DFT results

Q: What does HSE06 give for C on O's site next to Si on Hf's site in monoclinic HfO2 (P21/c) (charge +3, spin 1/2, on the O site with 3 Hf at a mean 2.08 Å, about C1 symmetry, nucleus: Hf with 6 O at 2.02 to 2.23 Å and 1 C at 2.71 Å, 2.71 Å from the atom with the most spin) (remark: the isotropic part lacks core polarization)?
A: The ¹⁷⁷Hf isotropic hyperfine parameter a_iso is -15.0 MHz and the b(¹⁷⁷Hf) in A∥ = a + 2b is 4.62 MHz.

Q: What does RPBE//r2SCAN+rVV10 give for the reaction HF(g) → HF(surface, split or whole) on Si(111):H with one H on every top-layer Si atom, after uptake of 2.6 HF per nm² (A = 1.15 nm² per surface cell) (remark: r2SCAN+rVV10 missed its lab check on metals; a rebuilt layer, which a real surface needn't reach)?
A: The mean energy of reaction for building up this coverage from zero is -0.76 eV and the ΔEr averaged over the coverage interval starting at 1.7 nm⁻² and ending at this coverage is -1.22 eV.

Q: What does ωB97X-D3(BJ) give for gaseous AlCl2(NiPr2) (name: dichloro(diisopropylamido)aluminium)?
A: The distance between the central Al atom and a coordinating Cl atom is 2.088 Å, the Al–N distance is 1.755 Å, the Cl–Al–Cl interatomic angle is 116 deg, the smallest angle subtended at aluminum by its chlorine and nitrogen neighbours is 120 deg and the largest chlorine–aluminum–nitrogen bond angle is 124 deg.

Task: estimate the RPBE//rev-vdW-DF2 result for decomposition of adsorbed CH3C(O)2CHC(CH3)O to adsorbed CH3C(CH)O and adsorbed CH3C(O)O on the Cu(111) surface.
Answer: activation energy from the adsorbed reactant 0.36 eV

Q: What does GGA-PBEsol give for a self-supporting film (orientation (100), thickness 1.73 nm) of Co (Fm-3m, No. 225) (10 monolayers)?
A: The geometry-optimised interlayer separation (layers 1 and 2 from the top) is 1.663 Å, the geometry-optimised interlayer separation (layers 2 and 3 from the top) is 1.759 Å and the geometry-optimised interlayer separation (layers 3 and 4 from the top) is 1.724 Å.

Q: What does harmonic transition-state theory on r2SCAN+rVV10//rev-vdW-DF2 give for the splitting of surface-bound SiHN(C(CH3)(NCH3))(CH3) into surface-bound SiN(C(CH3)(NCH3))(CH3) and one H adatom on the NiSi2(111) slab terminated by silicon (remark: the same calculation in rev-vdW-DF2 missed its lab check on barriers)?
A: The log10 of the rate constant of the forward reaction in s⁻¹ at 200 °C is 8.6, the log10 of the rate constant of the forward reaction in s⁻¹ at 300 °C is 9.4, the log10 of the rate constant of the forward reaction in s⁻¹ at 400 °C is 9.9 and the log10 of the reverse rate coefficient in s⁻¹ per surface site at 300 °C, for unit coverages of the reacting species is 9.5.

Task: estimate the PBE0-D3(BJ)//ωB97X-D3(BJ) result for the gas-phase dissociative electron attachment e⁻ + FeCpCl(CO)2 → FeCp(CO)2 + Cl⁻ (remark: not checked against measurements).
Answer: thermodynamic energy threshold E_thr at 0 K -0.65 eV

Task: estimate the rev-vdW-DF2 result for loss of H from cyclo[C(CH(CH3)2)CH2CH2CH(CH3)CH2CH2]* to the surface, giving cyclo[C(CH(CH3)2)CH2CH2CH(CH3)CH2CH]* + H*, on Ru(0001) (remark: not checked against measurements).
Answer: surface reaction energy ΔE, each adsorbate in its own cell -0.78 eV